Calculated properties

According to r²SCAN+rVV10, the reaction triazole → C2H3N3* (with its ring open; triazole = 1,2,4-triazole) on bare Ru(0001) (1.01 nm² cell) has a Bader net atomic charge of the reacting Ru at the saddle point of 0.23 e.